PBEsol predicts that RhHf<sub>3</sub>O [Cmcm, #63] has an energy of formation of -1.46 eV/atom. r2SCAN+rVV10 gives Hg<sub>2</sub>PoSe [I-42d, #122] an energy of formation of -0.12 eV/atom. r2SCAN gives Rh<sub>2</sub>Al<sub>4</sub>O<sub>9</sub> [P-3c1, #165] an energy of formation of -2.45 eV/atom. HSE06 predicts that SrB<sub>2</sub>C<sub>8</sub> [C2/c, #15] has an energy of formation of -0.15 eV/atom. r2SCAN predicts that PdIrGe [Pnma, #62] has an energy of formation of -0.31 eV/atom. r2SCAN predicts that Ti<sub>2</sub>AgLaO<sub>6</sub> [R32, #155] has an energy of formation of -2.98 eV/atom. r2SCAN predicts that WMoAlB2 [Cmcm] has an energy of formation of -0.39 eV/atom. r2SCAN gives Ta<sub>2</sub>H<sub>3</sub> [Fdd2, #43] an energy of formation of -0.09 eV/atom. r2SCAN predicts that HfCeO<sub>4</sub> [C2/c, #15] has an energy of formation of -3.70 eV/atom. r2SCAN predicts that AlCu<sub>2</sub>Sc [Fm-3m, #225] has an energy of formation of -0.43 eV/atom. HSE06 predicts that NbSbO<sub>5</sub> [C2, #5] has an energy of formation of -2.00 eV/atom. r2SCAN predicts that Al<sub>4</sub>Be<sub>2</sub>Co [Cmcm, #63] has an energy of formation of 0.03 eV/atom. HSE06 predicts that Sc<sub>3</sub>Zn<sub>2</sub>SbS<sub>8</sub> [R-3m, #166] has an energy of formation of -1.44 eV/atom. r2SCAN+rVV10 predicts that AlGe<sub>8</sub>Sb [Pmn2<sub>1</sub>, #31] has an energy of formation of -0.01 eV/atom. r2SCAN gives GaTi3N2 [P63/mmc] an energy of formation of -1.52 eV/atom. r2SCAN gives ordered In<sub>0.875</sub>Ga<sub>0.125</sub>Se [P6<sub>3</sub>mc, #186] an energy of formation of -0.68 eV/atom. r2SCAN gives K5Sr2O2 [Cmcm] an energy of formation of -1.27 eV/atom. r2SCAN predicts that Zr<sub>5</sub>YN<sub>4</sub> [C2/m, #12] has an energy of formation of -1.54 eV/atom. rev-vdW-DF2 predicts that Rb3KSr3Bi(CO3)4SF3 [Pmm2] has an energy of formation of -2.23 eV/atom. r2SCAN predicts that Y2NiBe2Si [Pmm2] has an energy of formation of -0.42 eV/atom. r2SCAN+U gives Ti<sub>3</sub>FeBiBa<sub>3</sub>O<sub>12</sub> [R3m, #160] an energy of formation of -2.94 eV/atom. r2SCAN predicts that alpha-LaB<sub>3</sub>O<sub>6</sub> has an energy of formation of -2.98 eV/atom. r2SCAN gives NiZr<sub>2</sub>P<sub>2</sub> [P6<sub>3</sub>/mmc, #194] an energy of formation of -1.42 eV/atom. r2SCAN+rVV10 predicts that Pt<sub>2</sub>RhTh [P4/mmm, #123] (no spin) has an energy of formation of -1.03 eV/atom.